First-principles data

Co3GaGe2 (space group P6/mmm) | r2SCAN, from the Fermi surface | directionally averaged Drude plasma energy 3.19 eV
Ir3Si5Zr2 (space group Ibam) | r2SCAN, from the Fermi surface | directionally averaged Drude plasma energy 2.51 eV
CNbV2 (space group C2/m) | r2SCAN, from the Fermi surface | directionally averaged Drude plasma energy 3.77 eV
YZnSn (space group P63/mmc) | r2SCAN+rVV10, from the Fermi surface | directionally averaged Drude plasma energy 2.29 eV